DFT results

## solid Bi(C7H14NS2)3 (C7H14NS2 has SMILES CCCCN(CC)C(=S)[S-]), 2 formula units per primitive cell of the P-1 molecular crystal
rev-vdW-DF2 results
remark: this method missed its lab check on differences between like compounds; this functional's sublimation energies depend on the pseudopotentials
sublimation enthalpy at 298 K: 257.4 kJ/mol